DFT results

* gamma-trisilicon tetranitride (#227): PBEsol energy difference ΔE with respect to the P31c phase 77.41 meV/atom